| Formula | Space group | Case | Functional | Result |
|---|---|---|---|---|
| YScO3 | Pnma | (001) surface, 8.1 Å film | HSE06 | ionization potential 6.80 eV |
| alpha-molybdenum diboride | - | Cu substituting for Mo (Cu_Mo), 25% Cu substitution | HSE12 | density of electronic states g(E) within roughly 0.4 eV on either side of the Fermi level 0.286 states/eV per atom |
| Hf8Au2SiGeC4 | Imm2 | - | LDA (VWN) | density of electronic states g(E) within roughly 0.4 eV on either side of the Fermi level 0.455 states/eV per atom |
| Sc2CF2 | #164 | freestanding sheet, number of layers: 4 | PET-MAD-S 1.6+D3(BJ) (machine-learned potential) | cleavage energy Ecl 0.60 J/m2 |
| Nb5Mn4Ru | #123 | - | r²SCAN | density of electronic states g(E) within roughly 0.2 eV on either side of the Fermi level 0.409 states/eV per atom; Voigt–Reuss–Hill shear modulus 98.28 GPa; Hill Young's modulus EH 258.8 GPa; elastic tensor component C11 431.4 GPa; elastic tensor component C12 135.9 GPa; elastic tensor component C13 138.1 GPa |
| NaMgCuF6 | P312 | (11-20) surface, 5.1 Å film | HSE06 | film thickness t from the outermost nuclear positions 4.563 angstrom |
| (101) AuCu8 surface | #139 | d_slab = 9.9 Å | PBEsol | γ_surf 1.78 J/m2 |
| BaYZn2Ge2 | #194 | Al substituting for Zn (Al_Zn), 1 out of 12 | HSE06 | density of electronic states g(E) within roughly 0.4 eV on either side of the Fermi level 0.427 states/eV per atom |